{"compound": "Zn₄TeSe₂S", "space_group": "I4̄2m", "method": "r2SCAN meta-GGA", "frequency of the strongest Raman-active phonon [cm^-1]": 179, "strongest Raman peak area as % of total spectral area": 56, "Raman scattering efficiency S of the strongest mode [×10⁻⁹ per cm per sr]": 240, "Raman scattering efficiency integrated over the whole spectrum [×10⁻⁹ per cm per sr]": 430, "average electronic permittivity εel": 6.58}
{"compound": "antimony dioxide", "space_group": "Pna2₁", "method": "r2SCAN meta-GGA", "frequency of the strongest Raman-active phonon [cm^-1]": 201, "strongest Raman peak area as % of total spectral area": 35, "Raman scattering efficiency S of the strongest mode [×10⁻⁹ per cm per sr]": 600, "Raman scattering efficiency integrated over the whole spectrum [×10⁻⁹ per cm per sr]": 1700, "average electronic permittivity εel": 4.80}
{"compound": "BaNbO2N", "space_group": "P4mm", "method": "r2SCAN meta-GGA", "frequency of the strongest Raman-active phonon [cm^-1]": 311, "strongest Raman peak area as % of total spectral area": 31, "Raman scattering efficiency S of the strongest mode [×10⁻⁹ per cm per sr]": 1000, "Raman scattering efficiency integrated over the whole spectrum [×10⁻⁹ per cm per sr]": 3400, "average electronic permittivity εel": 5.36}
{"compound": "BaCa₂In₆O₁₂", "space_group": "P6̄", "method": "r2SCAN meta-GGA", "frequency of the strongest Raman-active phonon [cm^-1]": 531, "strongest Raman peak area as % of total spectral area": 22, "Raman scattering efficiency S of the strongest mode [×10⁻⁹ per cm per sr]": 45, "Raman scattering efficiency integrated over the whole spectrum [×10⁻⁹ per cm per sr]": 210, "average electronic permittivity εel": 4.23}
{"compound": "Y₅AgSe₈", "space_group": "F4̄3m", "method": "r2SCAN+rVV10 and r2SCAN", "frequency of the strongest Raman-active phonon [cm^-1]": 122, "strongest Raman peak area as % of total spectral area": 25, "Raman scattering efficiency S of the strongest mode [×10⁻⁹ per cm per sr]": 600, "Raman scattering efficiency integrated over the whole spectrum [×10⁻⁹ per cm per sr]": 2400, "average electronic permittivity εel": 6.04}
{"compound": "magnesium carbodiimide", "space_group": "R3̄m", "method": "r2SCAN meta-GGA", "frequency of the strongest Raman-active phonon [cm^-1]": 1355, "strongest Raman peak area as % of total spectral area": 70, "Raman scattering efficiency S of the strongest mode [×10⁻⁹ per cm per sr]": 210, "Raman scattering efficiency integrated over the whole spectrum [×10⁻⁹ per cm per sr]": 300, "average electronic permittivity εel": 3.21}
{"compound": "BiSeBr", "space_group": "Pnma", "method": "r2SCAN+rVV10 and r2SCAN", "frequency of the strongest Raman-active phonon [cm^-1]": 188, "strongest Raman peak area as % of total spectral area": 37, "Raman scattering efficiency S of the strongest mode [×10⁻⁹ per cm per sr]": 6100, "Raman scattering efficiency integrated over the whole spectrum [×10⁻⁹ per cm per sr]": 16000, "average electronic permittivity εel": 7.97}
{"compound": "Ba₂Y(CO₃)₂F₃", "space_group": "Pbcn", "method": "r2SCAN meta-GGA", "frequency of the strongest Raman-active phonon [cm^-1]": 1092, "strongest Raman peak area as % of total spectral area": 15, "Raman scattering efficiency S of the strongest mode [×10⁻⁹ per cm per sr]": 23, "Raman scattering efficiency integrated over the whole spectrum [×10⁻⁹ per cm per sr]": 150, "average electronic permittivity εel": 2.73}
{"compound": "MgAu₂(SO₄)₄", "space_group": "Fdd2", "method": "r2SCAN meta-GGA", "frequency of the strongest Raman-active phonon [cm^-1]": 1234, "strongest Raman peak area as % of total spectral area": 20, "Raman scattering efficiency S of the strongest mode [×10⁻⁹ per cm per sr]": 740, "Raman scattering efficiency integrated over the whole spectrum [×10⁻⁹ per cm per sr]": 3600, "average electronic permittivity εel": 3.20}
{"compound": "blue gold (AuIn₂)", "method": "r2SCAN meta-GGA", "frequency of the strongest Raman-active phonon [cm^-1]": 115}
{"compound": "CeHf₃O₈", "space_group": "P1", "method": "r2SCAN meta-GGA", "frequency of the strongest Raman-active phonon [cm^-1]": 645, "strongest Raman peak area as % of total spectral area": 14, "Raman scattering efficiency S of the strongest mode [×10⁻⁹ per cm per sr]": 200, "Raman scattering efficiency integrated over the whole spectrum [×10⁻⁹ per cm per sr]": 1400, "average electronic permittivity εel": 5.36}
{"compound": "monoclinic Nb₁₂WO₃₃", "method": "r2SCAN meta-GGA", "frequency of the strongest Raman-active phonon [cm^-1]": 577, "strongest Raman peak area as % of total spectral area": 9, "Raman scattering efficiency S of the strongest mode [×10⁻⁹ per cm per sr]": 470, "Raman scattering efficiency integrated over the whole spectrum [×10⁻⁹ per cm per sr]": 5300, "average electronic permittivity εel": 5.08}